formula & space group & case & functional & work function [eV] \\
\hline
orthorhombic CuY$_3$ & #62 & (010) facet & r²SCAN & 2.88 \\
rhombohedral CoFe$_6$ & #166 & (10$\bar{1}$7) facet & r²SCAN & 4.89 \\
orthorhombic AlCuNi & #63 & (131) facet, nonmagnetic calculation & r²SCAN & 4.88 \\
Zr5TiN6 & P63/mcm & (21-30) surface & r²SCAN & 3.04 \\
HfV2Ga4 & I4/mmm & (101) surface & r²SCAN & 4.61 \\
cubic Tc$_2$WSi & #225 & (110) facet & r²SCAN & 4.66 \\
hexagonal PtLi$_2$ & #191 & (11$\bar{2}$0) facet & r²SCAN & 3.08 \\
tetragonal Ni$_2$Fe$_5$ & #139 & (105) facet & r²SCAN & 4.47 \\